Calculated properties

[r2SCAN] orthorhombic FePaSc2 (Pnma): width of the hyperbolic range of photon energy = 0.00 eV, chroma C* = 3, lightness L* = 77.3, redness a* = 1, yellowness b* = 3, least plasma energy over polarisations = 1.54 eV